DFT results

| Crystal | Symmetry | Case | Method | Remark | Result | expt. |
|---|---|---|---|---|---|---|
| tetragonal MnZn | P4/mmm, no. 123 | spins up-up-down | LDA | - | mean density of states in a window of roughly ±0.4 eV centred on EF 1.073 states/eV per atom; spin polarization near the Fermi level -14.58 %; maximum site-projected spin moment 2.768 μB; relative total energy (ferromagnetic start = 0) 114.2 meV per Mn atom | Mn0.50Zn0.50 (alloy, β1, CsCl type, Pm-3m): ordered moment 3.4 μB (for Mn, canted, total Mn moment, neutron diffraction) |
| trigonal Zr3TaSe8 | P-3m1, no. 164 | - | LDA | - | mean density of states in a window of roughly ±0.4 eV centred on EF 0.300 states/eV per atom | - |
| orthorhombic Sc6CoNi | Cmmm, no. 65 | - | r2SCAN | - | mean density of states in a window of roughly ±0.4 eV centred on EF 0.818 states/eV per atom; spin polarization near the Fermi level 34.78 %; maximum site-projected spin moment 1.288 μB | - |
| monoclinic Cu4Ag2Al9 | C2/m, no. 12 | +1.5% uniaxial strain along [010] | r2SCAN | - | mean density of states in a window of roughly ±0.4 eV centred on EF 0.303 states/eV per atom; energy relative to the unstrained structure 1.280 meV/atom; uniaxial stress (tension positive) 1.912 GPa | - |
| orthorhombic Ag2Zn5Al | Pbam, no. 55 | - | PBEsol | - | mean density of states in a window of roughly ±0.4 eV centred on EF 0.276 states/eV per atom; ΔE (vs. I4/mmm phase) -3.21 meV/atom | - |
| monoclinic Nb10Mo | C2/m, no. 12 | at 8 GPa | HSE06 | - | mean density of states in a window of roughly ±0.4 eV centred on EF 0.985 states/eV per atom | - |
| MnAl6 | Cmcm | -0.75% uniaxial strain along [001] | r2SCAN+rVV10 | - | mean density of states in a window of roughly ±0.4 eV centred on EF 0.313 states/eV per atom; energy relative to the unstrained structure 0.336 meV/atom; uniaxial stress (tension positive) -1.188 GPa | - |
| cubic CO2 | Fm-3m, no. 225 | - | HISS | - | mean density of states in a window of roughly ±0.4 eV centred on EF 0.371 states/eV per atom | - |
| trigonal ZrMo3S2Te6 | P3m1, no. 156 | - | r2SCAN+rVV10 | - | mean density of states in a window of roughly ±0.4 eV centred on EF 0.340 states/eV per atom | - |
| orthorhombic CoNiAu2Sn8 | Pmmm, no. 47 | - | N12 | - | mean density of states in a window of roughly ±0.4 eV centred on EF 0.492 states/eV per atom | - |
| orthorhombic CoPtNi2Si4 | Fmm2, no. 42 | I4mm order with 100% unlike pairs | SG4 | - | mean density of states in a window of roughly ±0.4 eV centred on EF 0.400 states/eV per atom | - |
| monoclinic HfZrVS6 | Cm, no. 8 | no spin | BEEF-vdW | - | mean density of states in a window of roughly ±0.4 eV centred on EF 0.661 states/eV per atom | - |
| HfCo2Ga | Pm-3m | - | PBEsol | - | mean density of states in a window of roughly ±0.4 eV centred on EF 0.638 states/eV per atom; spin polarization near the Fermi level 7.59 %; maximum site-projected spin moment 0.618 μB; magnetocrystalline anisotropy energy (positive for an easy axis) 0.000 meV/atom; K_MCA (> 0 for an easy axis) 0.000 MJ/m³; mL (most magnetic element) 0.030 μB | - |
| monoclinic Ag2InSn | P21/m, no. 11 | - | optB86b-vdW | - | mean density of states in a window of roughly ±0.4 eV centred on EF 0.360 states/eV per atom | - |
| orthorhombic AsO2 | Pmna, no. 53 | - | rev-vdW-DF2 | - | mean density of states in a window of roughly ±0.4 eV centred on EF 0.042 states/eV per atom | - |
| monoclinic Ca4FeNi2C5 | C2/m, no. 12 | -3% biaxial strain in the (001) plane | HSE06 | not the ground state; doubtful: the run may have ended in a false, metastable or unconverged electronic or spin state | mean density of states in a window of roughly ±0.4 eV centred on EF 0.166 states/eV per atom; spin polarization near the Fermi level -14.68 %; maximum site-projected spin moment 2.925 μB; energy relative to the unstrained structure 28.41 meV/atom; mean in-plane stress σ∥ (positive = tensile) -3.625 GPa | - |
| YNiSe3 | Pnma | - | PBEsol | - | mean density of states in a window of roughly ±0.4 eV centred on EF 0.397 states/eV per atom | - |
| orthorhombic IrSi | - | - | vdW-DF-cx | - | mean density of states in a window of roughly ±0.4 eV centred on EF 0.428 states/eV per atom | - |
| hexagonal MgMoN2 | P-6m2, no. 187 | - | mTASK | - | mean density of states in a window of roughly ±0.4 eV centred on EF 0.334 states/eV per atom | - |
| rhombohedral V9Mo4 | R-3m, no. 166 | - | r2SCAN | - | mean density of states in a window of roughly ±0.4 eV centred on EF 0.890 states/eV per atom | - |
| orthorhombic MgSnS2 | Pmmm, no. 47 | - | LDA | - | mean density of states in a window of roughly ±0.4 eV centred on EF 0.070 states/eV per atom | - |
| monoclinic Ca2Ag2Ni7Au | Pm, no. 6 | - | PBEsol | - | mean density of states in a window of roughly ±0.4 eV centred on EF 1.046 states/eV per atom | - |
| tetragonal CrAu2Ni | I-4m2, no. 119 | on the lattice of CrPt2Ni | PBEsol | - | mean density of states in a window of roughly ±0.4 eV centred on EF 0.791 states/eV per atom; maximum site-projected spin moment 2.945 μB | - |
| tetragonal TaRu2Al2Ge | I4/mmm, no. 139 | - | HSE06 | - | mean density of states in a window of roughly ±0.4 eV centred on EF 0.281 states/eV per atom | - |